Computed values

formula & symmetry & theory & V/N [Å³ per atom] \\
\hline
Y$_2$ScNi$_2$ & R$\bar{3}$ & r²SCAN & 21.0 \\